DFT results

According to r2SCAN meta-GGA, ZrRhAuZn (No. 119) has an average volume per atom of 16.3 A^3/atom.